DFT results

Crystal & Space group & System & experiment & Functional & Result \\
\hline
tetragonal Fe1 Rh1 Ru4 Sc4 (001) surface & P4/m & - & - & r2SCAN & surface energy σ 2.27 J/m2 \\
Li2Sr3Ge3 & Cmcm & (110) surface & - & r2SCAN+rVV10 & surface energy σ 0.80 J/m2 \\
monoclinic B8 Ca1 O16 Sr3 (001) surface & P2 & - & - & r2SCAN & surface energy σ 0.39 J/m2 \\
tetragonal Mo1 Si2 Ti1 V4 & P-4m2 & - & - & r2SCAN & formation energy from the elements -0.48 eV per atom \\
hexagonal Ga1 K1 O5 Sc2 & P6_3/mmc & - & - & HSE06 & volume 12.2 Å3/atom \\
wurtzite CdSe & P63mc & - & band gap = 1.7 eV (300 K) & HSE06 & theoretical band-gap energy 1.54 eV \\
LiNbIrGa & F-43m & carriers: electrons & - & PBEsol, with HSE06's band energies & electron mobility along the highest-mobility axis (full matrix elements) 550 cm2/V·s; electron mobility weighted by the density-of-states effective mass to the power 3/2 350 cm2/V·s; τ_m (electrons) 110 fs; magnitude of the Seebeck coefficient at an electron concentration of 10¹⁸ cm⁻³ in that model 410 μV/K; acoustic phonon contribution to electron resistivity (to the nearest 5%) 0.00 %; HSE06 electron DOS effective mass 0.74 m_0 \\
ZrGeSb & P4/nmm & spin-orbit: if heavy & - & the bands' velocities (r2SCAN, with PBEsol's spin-orbit correction) & r2SCAN plasma energy including any spin-orbit correction 4.33 eV \\
VMnCo4Ge2 & Amm2 & no spin & - & r2SCAN & calculated density 9.00 g/cm^3; atomisation energy per atom 4.22 eV per atom; density of states at the Fermi level 1.073 per eV per atom \\
tetragonal O5 Ta1 V1 & P4/n & - & - & r2SCAN+U & calculated density 5.70 g/cm^3; energy relative to competing phases 25 meV atom⁻¹ \\
CuMg3O4 & I4/mmm & - & - & r2SCAN+U & highest Γ-point phonon frequency without LO–TO splitting 540 cm-1; strength of the most intense infrared absorption line normalised to the summed strength of all lines 44 %; band strength A of the most intense infrared absorption 2151 km/mol per formula unit; total IR intensity per unit volume 65.54 km/mol per Å³; ν (strongest IR line) 422 cm-1 \\
trigonal As1 Te2 & P-3m1 & - & - & r2SCAN+rVV10 & net spin moment 0.00 μB per atom \\
orthorhombic In1 Na1 Te4 Zn2 & Pmn2_1 & - & - & r2SCAN & B_0 35 GPa \\
YRhTe & F-43m & temperature: 600, bands: hse06, carriers: holes, doping: 19 & - & AMSET without the carriers' screening of phonons (r2SCAN's bands fitted to HSE06's, with spin-orbit coupling) & thermoelectric power from AMSET for 10¹⁹ holes/cm³ at 600 K 284 μV/K; maximum p-type power factor at 600 K from AMSET 28.3 μW/(cm K²); maximum p-type power factor along the best axis at 600 K from AMSET 28.3 μW/(cm K²); p-type power factor anisotropy at 600 K (AMSET, best-axis peak over worst-axis value at the same doping) 1.0; dimensionless figure of merit at 600 K, optimized over hole concentration, for an assumed phonon thermal conductivity 0.92 \\
tetragonal Ge1 S2 Se12 Si6 & I-4 & gap: HSE06, wavelength: 193, period: 100, width: 30, height: 150 & - & r2SCAN with the gap of HSE06, with independent particles & n (film, λ = 193 nm) 2.34; imaginary part of the film's refractive index at 193 nm 1.19 \\
tetragonal Nd1 O4 P1 & I4_1/amd & - & - & the Bethe-Salpeter equation (on r2SCAN's bands) & BSE-calculated electron–hole binding energy of the lowest-lying spin-singlet exciton 1.147 eV; energy offset ΔE of the lowest optically bright exciton from the lowest singlet state 180 meV; energy of the first non-dark singlet exciton relative to the lowest singlet 180 meV; total oscillator strength of the lowest bright exciton 4.91 per nm³; oscillator strength f of the lowest-energy bright exciton, maximized over light polarization 7.4 per nm³; singlet–triplet energy gap ΔE_ST 135.3 meV \\